Simulation summary

According to MACE-MPA-0 (machine-learned potential), Sc2S in #186 has a cell volume per atom of 21 Å^3/atom.